crystal; system; functional; remark; result
the reaction Al(Me-amd)(C2H5)* → Al(C2H5)* + Me-amd* on Al/Ru-terminated RuAl(110); Me-amd: N,N'-dimethylacetamidinate; harmonic transition-state theory on rev-vdW-DF2; this method missed its lab check on barriers; "log10 of the forward rate constant in s⁻¹ (200 °C) 7.7; log10 of the forward rate constant in s⁻¹ (300 °C) 8.3; log10 of the forward rate constant in s⁻¹ (400 °C) 8.7; log10 of the backward rate constant in s⁻¹ (300 °C, per site at unit coverages) 8.4"
reaction Ru(acac)2(CO)2* → Ru(acac)2(CO)* + CO* on Ru(0001) precovered with 5.7 CO per nm²; 1.59 nm² cell, acac: acetylacetonate; harmonic transition-state theory on RPBE//rev-vdW-DF2; "may be too fast, as any rise to the separated fragments isn't counted; the reactant is unbound in this method, so this means little"; "log10 of the forward rate constant in s⁻¹ (200 °C) 9.6; log10 of the forward rate constant in s⁻¹ (300 °C) 10.3; log10 of the forward rate constant in s⁻¹ (400 °C) 10.7"
reaction Rh(EtCp)(chd)* + H* → Rh(chd)* + EtCpH* on Rh(111) precovered with 10.2 H per nm²; 1.57 nm² cell, EtCpH: 1-ethylcyclopentadiene, chd: 1,3-cyclohexadiene; harmonic transition-state theory on rev-vdW-DF2; "this method missed its lab check on clean surfaces' barriers; the path may rise further; only an estimate, as no saddle converged; may be too fast, as any rise to the separated fragments isn't counted"; "log10 of the forward rate constant in s⁻¹ (200 °C, per site at unit coverages) 2.4; log10 of the forward rate constant in s⁻¹ (300 °C, per site at unit coverages) 4.2; log10 of the forward rate constant in s⁻¹ (400 °C, per site at unit coverages) 5.5"
the reaction Ir(EtCp)(chd)* → Ir(chd)* + (EtCp)* on Ir(211) precovered with 1.6 (EtCp) per nm²; 1.82 nm² cell, chd: 1,3-cyclohexadiene; harmonic transition-state theory on RPBE//rev-vdW-DF2; "an adsorbate's ring lies on the surface, and has nearly left its metal; the barrier may be far too high, as the path may not begin at the reactant's lowest pose; may be too fast, as any rise to the separated fragments isn't counted; the reactant is unbound in this method, so this means little"; "log10 of the forward rate constant in s⁻¹ (200 °C) 4.5; log10 of the forward rate constant in s⁻¹ (300 °C) 6.1; log10 of the forward rate constant in s⁻¹ (400 °C) 7.2"